Simulation summary

Task: estimate the r2SCAN+rVV10 result for ReWMoO9 (space group P3m1) (remark: doubtful: the cell and its end members may not have kept one structure).
Answer: E_mix (ref. W₂MoO₉ and Re₂MoO₉, both P3̄m1) -0.247 meV per atom